Calculated properties

We ran HSE06 on r²SCAN geometries on a Ga atom (bonded to 4 O; 3.05 Å from the defect) at an O vacancy (charge 0; the missing O was bonded to 1 Ga and 3 Zn; nearest metals Zn at 1.5 Å, Ga at 2.2 Å, Zn at 2.4 Å, Zn at 2.6 Å and Ga at 3.1 Å) in amorphous In-Ga-Zn-O (In:Ga:Zn = 1:3:6) (remark: such values missed their lab check; a learned potential made the glass; it may ionize in a larger cell) and found that its ⁷¹Ga C_Q is -16.8 MHz.

When ordered Y-for-Al substitution (1 per 8 Al sites) in aluminum nitride (AlN) (space group P6_3mc) (B4 parent lattice, cell formula Al7YN8, cell symmetry P3m1, total charge 0) is calculated with r²SCAN (remark: good to about 1 Å³), the solute-induced change in volume ΔV per atom of yttrium, referenced to the pure matrix is 13.7 Å³.

We ran r²SCAN with HSE06 band edges on substitutional rhenium on the yttrium site in yttrium aluminum garnet (Y3Al5O12) and found that its ZPL energy for electron capture by the +2 charge state is 3.60 eV, its Franck-Condon shift d_FC for capture of an electron by a center of charge +2 is 0.83 eV, its average vibrational quantum for electron capture by a centre of charge +2 is 79 meV, its Huang–Rhys factor S (lower bound, electron capture, q = +2) is 10.5, its classical NMP barrier (e⁻ capture, initial charge state +2) is 2.32 eV and its free-to-bound emission linewidth at room temperature (electron capture in charge state +2) is 0.63 eV.

We ran CCSD(T)//ωB97X-D3(BJ) on the gas-phase dissociative electron attachment e⁻ + GeH(OMe)3 → Ge(OMe)3⁻ + H (remark: not checked against measurements) and found that its thermochemical onset at 0 K is 1.00 eV.

When an oxygen vacancy neighboring interstitial hydrogen in zircon-type ZrSiO4 (Cs-symmetric defect, net charge +1) is calculated with HSE06 at r²SCAN's lattice (remark: the H fills the vacancy), the H–Si bond length at the defect is 1.524 Å.

We ran rev-vdW-DF2 on *SiF3 → *SiF2 + *F on the Co/Si-terminated CoSi2(110) facet (remark: not checked against measurements) and found that its reaction energy for separately adsorbed reactants and products is 0.40 eV.

We ran HSE06 on extra O atom at an interstitial site near the amorphous La2O3/amorphous SiO2 interface (in a-SiO2, 4.8 Å from interface 2, nearest neighbours 1 O + 1 Si (q = 0) and 2 Si (q = -2)) (remark: one site in one model; includes a wider rearrangement of the stack; the defect moves or rebonds away from this site; not converged with the cell's size; its depth differs with its charge; this method missed its lab check) and found that its effective correlation energy U for defect charge q = -1 is -2.17 eV.

When Cu on Cu(111) by thermal ALD, Cu(P(CH3)3)(acac)/Zn(C2H5)2 (doses: 10 Pa for 2 s then 100 Pa for 10 s, with 5 s purges, acac: acetylacetonate) is calculated with a mean-field microkinetic model on optB88-vdW//rev-vdW-DF2 (worse than guessing on published processes) (remark: this model missed its lab check; the model has no sink for the precursor's carbon, so any that stays limits growth; unlimited, CVD-like growth from an endless supply of gas, with solid C favoured), the net Cu loading per cycle at T = 400 °C is 140 atoms/nm².

We ran r²SCAN on substitutional nitrogen on the sulfur site neighboring substitutional niobium on the tungsten site in 2H-WS2 (polytype 2H, measured unit-cell dimensions, charge q = 0) (remark: such values missed their lab check, which had only other elements) and found that its initial-state W 4f core-level shift (CLS) in binding energy vs. pristine bulk, mean over 2 atoms 2.4 Å from the defect centre is -0.12 eV, its defect-induced change in the 2p binding energy of one sulfur atom 2.4 Å from the center of the defect (initial-state model, relative to the perfect crystal) is -0.57 eV, its initial-state S 2p core-level shift (CLS) in binding energy vs. pristine bulk, mean over 2 atoms 2.7 Å from the defect centre is -0.37 eV, its initial-state S 2p core-level shift (CLS) in binding energy vs. pristine bulk, mean over 2 atoms 3.2 Å from the defect centre is -0.39 eV, its initial-state W 4f core-level shift (CLS) in binding energy vs. pristine bulk, mean over 2 atoms 3.4 Å from the defect centre is -0.15 eV and its initial-state S 2p core-level shift (CLS) in binding energy vs. pristine bulk, mean over 2 atoms 3.4 Å from the defect centre is -0.16 eV.

We ran r²SCAN+rVV10 + harmonic transition-state theory on rescaled r²SCAN geometries and vibrations on iodine diffusing interstitially in Rh-Al compound RhAl (space group Pm-3m) (p(I2) = 1 bar, dilute-solution approximation, compound formation neglected) (remark: not checked against measurements; the small cell strains the interstitial, raising its energy; the small cell strains the saddle, raising its energy) and found that its common logarithm of the permeability coefficient in atoms per metre per second at 100 °C is -161.8, its common logarithm of the permeability coefficient in atoms per metre per second at 400 °C is -82.0 and its common logarithm of the permeability coefficient in atoms per metre per second at 800 °C is -45.0.

We ran r²SCAN molecular dynamics on the recoil ejection of Mo from the surface of clean Mo(100) + 10.1 S/nm² (Mo launched straight out along the surface normal, E_recoil = 11.1 eV, 9×Mo-Mo + 4×Mo-S bonds, 1.56 Å under the highest atom, A = 0.79 nm², T = 0 K, one run) and found that its potential energy change at 107.43 fs is 7.14 eV, its potential energy change at 132.28 fs is 7.79 eV, its potential energy change at 157.76 fs is 8.31 eV, its potential energy change at 187.49 fs is 8.69 eV and its potential energy change at 221.46 fs is 8.33 eV.

We ran r²SCAN+rVV10 on a shorted capacitor of polar (Pca21) HfO2 (001) between Ti-ended TiN(111) electrodes (8 cation planes thick, rock-salt TiN strained to fit the film, abrupt single-domain model, polarization counted from cubic fluorite, with 1/2 O removed and 1/2 F added for each outermost cation at its top interface, polarized away from the top interface, at the interface that the polarization points toward) (remark: not checked against measurements) and found that its O(film)–Ti(electrode) contacts per unit interface area is 12.7 per nm², its shortest O(film)–Ti(electrode) distance is 1.97 Å, its mean contact distance between the film's oxygen and the electrode's titanium atoms is 2.12 Å, its Hf(film)–Ti(electrode) contacts per unit interface area is 28.0 per nm², its shortest Hf(film)–Ti(electrode) distance is 2.84 Å and its mean contact distance between the film's hafnium and the electrode's titanium atoms is 3.30 Å.

When the Al(111) slab with a single H-for-Al substitution at 2.4 Å depth (side-of-vacancy site for H, vacancy formation energy included) is calculated with BEEF-vdW on rescaled rev-vdW-DF2 geometries (remark: the same calculation in rev-vdW-DF2 missed its lab check on pure metals), the energy to substitute H for Al, with H from ½ H2(g) and Al returned to Al(s) is 1.24 eV and the segregation energy ΔE_seg referenced to a like site 4.7 Å beneath the surface (negative values favour this site) is 0.05 eV.

We ran PBE0-D3(BJ)//ωB97X-D3(BJ) on the gas-phase protolysis Cu(acac)2 + HN(CH3)2 → Cu(N(CH3)2)(acac) + Hacac (Hacac: acetylacetone (enol), acac: acetylacetonate) (remark: the same calculation in ωB97M-V missed its lab check on activation energies; the saddle lies below the separated products) and found that its 298 K activation enthalpy for the doublet channel measured from the separated-reactant asymptote is 69.2 kJ mol⁻¹.

When substitutional boron on the silicon site neighboring substitutional phosphorus on the silicon site in low quartz (SiO2) (net magnetization 0 μB (q = 0), 1 μB (q = -1), metastable geometry for q = 0) is calculated with HISS (remark: one charge is never the lowest (negative U); such values missed their lab check), the vertical photoionisation energy for electron release from charge state -1 is 4.52 eV and the E_em for hole capture at q = -1 (vertical, if radiative) is 4.46 eV.

When the reaction O-H* + O-Zr(OH)3* → (O)2Zr(OH)2* + H2O (condensation; following O-H* + ZrCl4 → O-ZrCl3* + HCl and then O-ZrCl3* + H2O → O-ZrCl2(OH)* + HCl and then O-ZrCl2(OH)* + H2O → O-ZrCl(OH)2* + HCl and then O-ZrCl(OH)2* + H2O → O-Zr(OH)3* + HCl; the grafted Zr is bonded to two O and one OH of the surface) on hydroxylated monoclinic HfO2(-111) with 2.3 terminal and 2.3 bridging OH/nm² (lateral cell area of 1.31 nm²) is calculated with ωB97M-V//r²SCAN+rVV10 (remark: not checked against measurements), the reaction energy to the separated products is 2.20 eV, the reaction energy to the separated products at the best site found is 1.98 eV, the ΔE(ads. products), pre-desorption reaction energy is 0.91 eV and the E_des (product) is 1.29 eV.